At the r2SCAN level, Cl solutes at the coherent Σ3 (112) twin, tilt axis [1-10], in bcc Mo (substitutional at Mo site, 8.22 solute atoms/nm²) (remark: the solute changed the boundary's structure) shows a shortest Cl-Mo distance of 2.50 Å, a shortest Cl-Cl distance of 2.73 Å, a Bader charge of the Cl solute of -0.73 e and an expansion normal to the boundary, relative to the clean one of -0.16 Å. According to r2SCAN, the bound Cl–vacancy pair, with the vacancy on the Al site, in Mo3Al (Pm-3n) (Cl coordinated by 11 Mo) has a shortest Cl-Mo distance of 2.43 Å and a distance of Cl from the nearest ideal Al site (a vacated one) of 0.45 Å. At the rev-vdW-DF2 level, MoCl2 (Cmce) shows a shortest Cl-Mo distance of 2.383 Å and a shortest Mo-Mo distance of 2.603 Å.